r²SCAN predicts that Ir8Y8Si4B (space group P-1) (no spin) has an E_form of -0.97 eV per atom. r²SCAN predicts that full-Heusler TiRu2Si has a modulus of rigidity (G) of 149 GPa and a Young's modulus E of 377 GPa.